Simulation summary

Compound, Case, Functional, Remark, Result
antipolar Pbca phase of Hf0.5Zr0.5O2 with 18.8% Ce substitution on the cation sublattice, "zero stress, one Hf13Zr13Ce6O64 special quasirandom structure (SQS)", r2SCAN+rVV10, -, mean net Bader charge of Ce 2.41 e; mean net Bader charge of Hf 2.73 e; mean net Bader charge of Zr 2.69 e; mean net Bader charge of O -1.33 e
Ce-doped polar orthorhombic ZrO2 (Pca2₁) with Ce on 6.25% of cation sites, "(111) epitaxial film, +1% biaxial strain, alloy modeled by one Zr30Ce2O64 SQS", r2SCAN+rVV10, -, mean net Bader charge of Ce 2.41 e; mean net Bader charge of Zr 2.69 e; mean net Bader charge of O -1.34 e
Hf0.5Zr0.5O2 in the tetragonal P42/nmc phase with 6.25% cerium substitution on the cation sublattice, "Hf15Zr15Ce2O64 SQS supercell, one configuration, matched to the polar phase's (111) plane at +1% biaxial strain, own lowest-energy orientation", r2SCAN+rVV10, -, mean net Bader charge of Ce 2.42 e; mean net Bader charge of Hf 2.74 e; mean net Bader charge of Zr 2.70 e; mean net Bader charge of O -1.35 e
Ce-doped orthorhombic Pbcn HfO2 with 9.38% of cation sites doped, "zero stress, one Hf29Ce3O64 special quasirandom structure (SQS)", r2SCAN+rVV10, -, mean net Bader charge of Ce 2.44 e; mean net Bader charge of Hf 2.74 e; mean net Bader charge of O -1.35 e
monoclinic (P21/c) Hf0.25Zr0.75O2 with Ce on 6.25% of the cation sites, "stress-free, one quasi-random Zr23Hf7Ce2O64 cell", r2SCAN+rVV10, -, mean net Bader charge of Ce 2.41 e; mean net Bader charge of Zr 2.68 e; mean net Bader charge of Hf 2.72 e; mean net Bader charge of O -1.34 e
m-HfO2 (P21/c) with 12.5 cat.% Ce clustered on adjacent cation sites, "σ = 0, Hf28Ce4O64 supercell", r2SCAN+rVV10, -, mean net Bader charge of Ce 2.41 e; mean net Bader charge of Hf 2.72 e; mean net Bader charge of O -1.34 e
tetragonal (P42/nmc) ZrO2 with Ce on 12.5% of the cation sites, "clamped to the polar phase's (111) plane at -2% biaxial strain, in its own lowest orientation, one quasi-random Zr28Ce4O64 cell", r2SCAN+rVV10, -, mean net Bader charge of Ce 2.41 e; mean net Bader charge of Zr 2.69 e; mean net Bader charge of O -1.33 e
HfO2 in the tetragonal P42/nmc phase with 6.25% cerium substitution on the cation sublattice, "Hf30Ce2O64 SQS supercell, one configuration, matched to the polar phase's (001) plane at +2% biaxial strain, own lowest-energy orientation", r2SCAN+rVV10, "the tetragonal cell is distorted, and is tetragonal only on average", mean net Bader charge of Ce 2.41 e; mean net Bader charge of Hf 2.72 e; mean net Bader charge of O -1.35 e